Q: What does GGA-PBE give for monoclinic Ni₄B₃ (-1% biaxial strain parallel to (100))?
A: The distance from boron to the furthest atom in its first coordination sphere is 2.143 Å and the strain perpendicular to the (100) plane is 0.753 %.

Task: estimate the GGA-PBE result for MoFeB8 in C2/m (-2.25% uniaxial strain along [010]).
Answer: distance from boron to the furthest atom in its first coordination sphere 2.035 Å and mean transverse strain ε_trans 0.398 %

Q: What does GGA-PBE give for Ti4B3C in Pm (+0.8% biaxial strain in the (001) plane)?
A: The distance from boron to the furthest atom in its first coordination sphere is 1.789 Å and the strain perpendicular to the (001) plane is -0.388 %.

Q: What does GGA-PBE give for β-FeB in Pnma?
A: The distance from boron to the furthest atom in its first coordination sphere is 1.792 Å.

Task: estimate the rev-vdW-DF2 result for Al₃B₅N₈ in Pmm2.
Answer: distance from boron to the furthest atom in its first coordination sphere 1.635 Å

Q: What does GGA-PBEsol give for FeCo2NiB2 in Cm (-1% biaxial strain in the (010) plane)?
A: The distance from boron to the furthest atom in its first coordination sphere is 2.123 Å and the strain perpendicular to the (010) plane is 1.083 %.

Task: estimate the GGA-PBEsol result for FeNi₃B₂ in Fmm2 (uniaxially strained by +2% along [010]) (remark: not the ground state).
Answer: distance from boron to the furthest atom in its first coordination sphere 2.155 Å and mean transverse strain ε_trans -0.547 %

Q: What does GGA-PBEsol give for FeCoB in Ima2 (-1.5% biaxial strain parallel to (001))?
A: The distance from boron to the furthest atom in its first coordination sphere is 2.130 Å and the strain perpendicular to the (001) plane is 1.319 %.